First-principles data

formula  space group  system  method  distance between the Ti-N neighbours that the load stretches most (at 0% tensile strain) [Å]  distance between the Ti-N neighbours that the load stretches most (at 1% tensile strain) [Å]  distance between the Ti-N neighbours that the load stretches most (at 2.5% tensile strain) [Å]  distance between the Ti-N neighbours that the load stretches most (at 5% tensile strain) [Å]  distance between the Ti-N neighbours that the load stretches most (at 7.5% tensile strain) [Å]  distance between the Ti-N neighbours that the load stretches most (at 10% tensile strain) [Å]
TiN  Fm-3m  ordered alloy with C on 1 of 8 N sites, neutral Ti8N7C cell of symmetry Fm-3m, in tension along [100], other stresses relaxed  DFT (r2SCAN)  2.143  2.172  2.217  2.303  2.397  2.501